DFT results

monoclinic ZrMoO$_{5}$ (space group C2/c, monoclinic) by r2SCAN+rVV10 => formation energy -2.7 eV per atom
tetragonal Cs$_{2}$AgF$_{4}$ by DFT-HSE06 (remark: doubtful: it includes the strain energy of another functional's geometry) => formation energy -2.0 eV per atom
monoclinic V$_{2}$FeS$_{4}$ (space group C2/m, monoclinic) by DFT-PBEsol => formation energy -1.0 eV per atom
orthorhombic Ba$_{3}$SrSn$_{2}$O$_{8}$ (space group Amm2, orthorhombic) by DFT-r2SCAN => formation energy -2.6 eV per atom
orthorhombic Ca$_{3}$Mg$_{2}$AgTl$_{6}$Al$_{3}$ (space group F222, orthorhombic) by DFT-r2SCAN => formation energy -0.2 eV per atom
monoclinic Pt$_{2}$S$_{3}$Se (space group Cm, monoclinic), nanosheet, layer number N = 1 by rVV10 => formation energy -0.3 eV per atom
orthorhombic Na$_{2}$PtS$_{2}$ (space group Immm, orthorhombic) by DFT (LDA) (remark: doubtful: it includes the strain energy of another functional's geometry) => formation energy -0.9 eV per atom
monoclinic SnGe$_{7}$Se$_{8}$ (space group Cm, monoclinic) by r2SCAN+rVV10 => formation energy -0.2 eV per atom
tetragonal LiCuAg$_{2}$ZrSe$_{4}$ (space group P$\bar{4}$2m, tetragonal) by DFT (LDA) (remark: doubtful: it includes the strain energy of another functional's geometry) => formation energy -0.7 eV per atom
ZrVTe4 (space group P2/m), sheet, 1 layer by r2SCAN+D3(BJ) => formation energy -0.6 eV per atom
Cs8Ag3AuBi4 (space group C2/m) by DFT-PBEsol => formation energy -0.3 eV per atom
orthorhombic HfTi$_{3}$N (space group Amm2, orthorhombic) by r2SCAN-L (remark: doubtful: it includes the strain energy of another functional's geometry) => formation energy -0.8 eV per atom
monoclinic La$_{3}$Ru$_{2}$Cu$_{4}$ (space group C2/m, monoclinic) by vdW-DF3-opt2 (remark: doubtful: it includes the strain energy of another functional's geometry) => formation energy -0.1 eV per atom
tetragonal SrRu$_{2}$Ge$_{2}$ (space group I4/mmm, tetragonal) by WC (remark: doubtful: it includes the strain energy of another functional's geometry) => formation energy -0.5 eV per atom
orthorhombic WTe$_{2}$ (space group Pmn2$_{1}$, orthorhombic), nanosheet, layer number N = 1 by DFT-HSE06 (remark: doubtful: it includes the strain energy of another functional's geometry) => formation energy -0.2 eV per atom
HgIrCl6 (space group C2), sheet, 1 layer by r2SCAN+D3(BJ) => formation energy -0.6 eV per atom